First-principles data

Crystal & Symmetry & Case & Theory & Remark & Result \\
\hline
Ir & Fm-3m & free-standing 0.81 nm diameter [111] nanowire, 24 atoms per repeat & r²SCAN & this method missed its lab check on elements' work functions; magnetic here, unlike the bulk, perhaps spuriously & work function 4.94 eV \\
adlayer of CH$_3$ on the Si termination of MnP-type RhSi(011) in the b < a < c setting & - & supercell area of 1.58 nm² & rev-vdW-DF2 & a forced packing, past saturation & work function (11.4 per nm²) 4.18 eV; mean Bader charge per adsorbate (11.4 per nm²) -0.41 e \\
pseudomorphic Rh on single-layer WS$_2$ & - & 1 ML coverage & r²SCAN+rVV10 & - & work function 5.14 eV; shortest distance from the first layer to substrate S 2.25 Å; Bader charge per atom of the first layer 0.08 e; magnitude of the top layer's Hirshfeld spin moment per atom 0.39 μB; top layer's d-band centre relative to the Fermi level -1.94 eV \\
Ru(0001) (clean surface) & - & inhibitor layer of phenol (bound by phenol → C6H5O* + ½ H2), 1.57 nm² surface unit cell, packing density 0.6 molecules/nm² & r²SCAN+rVV10 & - & work function 4.63 eV \\
Cp overlayer on the mixed Al/Rh-terminated (110) face of RhAl & - & supercell area of 1.01 nm² & rev-vdW-DF2 & at best metastable in rev-vdW-DF2; a forced packing, past saturation; lies above a mixture of thinner and denser layers in rev-vdW-DF2 & work function (4.9 per nm²) 4.51 eV; mean Bader charge per adsorbate (4.9 per nm²) -0.44 e \\
NH/NbSi$_2$(10-12) adlayer system with Si termination & - & supercell area of 1.53 nm² & rev-vdW-DF2 & the surface itself rearranges; lies above a mixture of thinner and denser layers in rev-vdW-DF2 & work function (11.7 per nm²) 3.53 eV; mean Bader charge per adsorbate (11.7 per nm²) -1.40 e \\
Rh & Fm-3m & free-standing 0.4 nm thick (110) film, 3 atomic layers & PBEsol on rescaled r²SCAN geometries & this method missed its lab check on elements' work functions & work function 4.49 eV \\
WC (tungsten carbide) & P-6m2 & freestanding [2-1-10]-oriented nanowire, 1.09 nm in diameter,, 26-atom W$_{13}$C$_{13}$ repeat unit & r²SCAN & this method missed its lab check on elements' work functions; magnetic here, unlike the bulk, perhaps spuriously & work function 4.60 eV \\